compound & symmetry & system & theory & remark & result \\
\hline
rutile TiO2 with 3 P for Ti and 1 Li for Ti in 16 formula units & - & lowest arrangement found, stress-free, space group P1, the ideal rutile cell's axes a ≤ b & PBEsol & the same calculation in r2SCAN+rVV10 missed its lab check; the rutile cell can't hold a distortion that may lower it; the cell is polar, so this may be a frozen ferroelectric's response; undoped rutile TiO2 comes out much too soft & soft TO mode frequency for E ∥ a 221 cm⁻¹; wavenumber of the soft transverse optical phonon polarised along b 82 cm⁻¹; soft-mode frequency along the c axis 275 cm⁻¹; proportion of the ionic dielectric response along a arising from the soft phonon 0.10; b-axis soft-mode contribution normalized to the b-axis ionic dielectric constant 0.13; ratio of the soft-mode dielectric strength to the ionic permittivity along c 0.09 \\
a-In-Ga-O (cation ratio In:Ga = 1:2) & - & O atom (bonded to 2 In and 1 Ga; 2.11 Å from the defect) at an O vacancy (charge +2; the missing O was bonded to 1 In and 2 Ga; nearest metals In at 2.1 Å, Ga at 2.2 Å, Ga at 2.4 Å, Ga at 3.0 Å and Ga at 3.7 Å) & HSE06 on r2SCAN geometries & such values missed their lab check; a learned potential made the glass; includes a lasting rearrangement of the glass & C_Q(¹⁷O) 5.75 MHz \\
a-In-Ga-O (cation ratio In:Ga = 1:5) & - & random atom, no defects & r2SCAN ΔSCF & not checked against measurements; a learned potential made the glass & In 3d core-level shift (CLS) averaged over 16 sites and referenced to the mean In binding energy in the defect-free film -0.01 eV; lowest In 3d core-level shift among 16 sites, relative to the mean In 3d binding energy of the defect-free film -0.51 eV; Eb(In 3d, highest of 16 sites) − Eb(In 3d, defect-free film mean) 0.38 eV; 1σ spread of the In 3d core-level binding-energy shift over 16 sites 0.25 eV; mean In 3d core-level binding-energy shift over the 5 sites bonded to 5 O (relative to the In mean in the defect-free film) 0.12 eV; mean In 3d core-level binding-energy shift over the 11 sites bonded to 6 O (relative to the In mean in the defect-free film) -0.07 eV \\
bare m-HfO2(-111) surface & - & surface Hf atom (bonded to 6 O, and to Se of the adsorbate; 1.3 Å below the adsorbate-free surface's top heavy atom; one of 2 alike) beside reacted H2Se (split into HSe (on Hf) and H (on O)), 0.76 nm⁻² coverage & r2SCAN ΔSCF on r2SCAN+rVV10 geometries & its lab check passed, but had no case like this; its calibration, in a metal, may not carry over; other products may be lower; less sure for a transition metal in a compound & Hf 4f7/2 core ionization energy (relative to the vacuum level of the surface with no adsorbate, calibrated using one experimental peak) 21.57 eV \\
a-In–Ga–Zn–O with cation ratio In:Ga:Zn = 5:1:3 & - & O atom (bonded to 4 In at 2.07 to 2.46 Å), pristine, quenched model 5 & r2SCAN with semicore states & such values missed their lab check; a learned potential made the glass & C_Q(¹⁷O) 1.97 MHz \\
cobalt (Co) & Fm-3m & substitutional-interstitial Ru-O pair (Ru on the Co site), 2.03 Å pair in a 108-site cell, 4 host atoms common to both first shells, O–Co coordination number 5 & PBEsol on rescaled r2SCAN geometries & not checked against measurements & binding energy (positive for attraction) -0.111 eV \\
Ni2Al3 & P-3m1 & interstitial Ti next to a vacancy of Ni, in a hole beside the vacant site & LAK + defect scattering theory & not checked against measurements & isotropic average of the dilute-limit defect resistivity per at.% 36.0 μΩ cm per at.% \\
amorphous HfO2 on amorphous Al2O3 & - & O atom (bonded to 1 H at 1.01 Å, 1 Al at 1.84 Å and 1 Hf at 2.09 Å; bonded to the added H; 0.4 Å into the amorphous HfO2 from the interface) at interstitial H (charge +1; 0.6 Å into the amorphous HfO2 from the interface) in a stack & r2SCAN ΔSCF on HSE06 geometries & atoms' shifts narrowly missed their lab check; one small model of the interface; includes a wider rearrangement of the stack & O 1s core-level shift relative to the same atom in the defect-free structure 1.92 eV \\
α-cristobalite SiO2(101) with 4.9 single silanols per nm² & - & band of the skeletal bend at CH bonded to two C and Hf (mixed with the bend of CH bonded to two C and Hf; skeletal bend at Hf bonded to six C and two O; the highest in wavenumber of 3 such; one mode per cell) at the reacting site after the step O-H* + Hf(MeCp)2Me(OMe) → O-Hf(MeCp)Me(OMe)* + MeCpH, 1.6 nm² cell & PBEsol & not checked against measurements; the product may have lower forms; rough, from few k-points & integrated IR absorption intensity per cell, summed over both in-plane polarisations 7.4 km/mol \\
gas-phase dissociative electron attachment e⁻ + La(OH)(OiPr)2 → La(OiPr)2 + OH⁻ & - & - & B2GP-PLYP-D3(BJ)//ωB97X-D3(BJ) & not checked against measurements & 0 K thermochemical limit for the reaction 3.32 eV \\
the reaction cod* + O* → cyclo[CCH2CH2CHCHCH2CH2CH]* + OH* on Rh(100) & - & cod: 1,5-cyclooctadiene & rev-vdW-DF2 & - & C-H bond length in the transition state (breaking bond) 1.38 Å; forming H-O bond distance at the TS 1.25 Å; rigid-slab imaginary frequency at the first-order saddle point, given as a positive number 1450 cm⁻¹; Bader charge on the adsorbate in the transition state (net) -0.75 e; ΔE_ZPE‡ for the forward reaction -0.13 eV \\
clean InP(110) surface & - & etch step *PH2 + *PH → *P + PH3(g) (PH3 forming from PH2 and a neighbouring PH; once the site has reacted with 3 HBr), in-plane supercell area: 1.47 nm2 & ωB97M-V//r2SCAN+rVV10 & not checked against measurements; a better way to the gas may need less; a higher saddle may lie on the way; other bonds change too; the initial surface may have a lower form; the reference surface relaxed to a lower form; the saddle covers only a later part of the step & maximum energy climb along the path through desorption, from any state to a later one 1.87 eV \\
GaN(0001) with Cl at three quarters of a monolayer relative to the top Ga layer & - & ligand transfer Cl* + Hacac → acac* + HCl, which hands acac to a top Ga atom (originally bonded to 3 N and 2 Cl), in-plane supercell area: 1.05 nm2 & HSE06-D3(BJ)//r2SCAN+rVV10 & r2SCAN+rVV10 missed its lab check on barriers; a higher saddle may lie on the way; other bonds change too; the polar slab has an unscreened field & intrinsic activation energy (relative to the adsorbed reactant) 0.92 eV; TS energy relative to separated reactants 0.44 eV; activation energy of the reverse reaction, measured from the adsorbed products 0.28 eV \\
amorphous Ga-Zn oxide (Ga:Zn = 1:1) & - & Zn atom (bonded to 5 O; to 4 O without the defect; 3.85 Å from the defect) at interstitial H (charge -1; as a hydroxyl; nearest metals Ga at 2.4 Å, Ga at 2.6 Å, Zn at 2.7 Å, Ga at 2.8 Å and Ga at 2.8 Å) & r2SCAN & not checked against measurements; a learned potential made the glass; metals trap two of the electrons; without the cell's charged background, about 0.2 eV higher per unit of positive charge; with the core hole its sign may differ & initial-state Zn 1s binding energy relative to the average for zinc in the defect-free film -0.35 eV; initial-state Zn 1s core-level shift (CLS) from the same atom's binding energy in the pristine structure -0.46 eV \\
gas-phase reaction Si(CH3)2(N(CH3)2)(NH2) + NH3 → Si(CH3)(N(CH3)2)(NH2)2 + CH4 & - & - & PW6B95-D3(BJ)//ωB97X-D3(BJ) & - & enthalpy of reaction at 298 K -70.5 kJ/mol \\
near-interface V_O in a Hf0.5Zr0.5O2/SiO2/Si(001) heterostructure & - & 1.6 Å into the amorphous SiO2 from interface 2, the first interface of SiO2 with Hf0.5Zr0.5O2, at a site bonded to 2 Si & HSE06 & one site in one model; shallow levels aren't counted & q for all EF within the Si band gap 0.00 e \\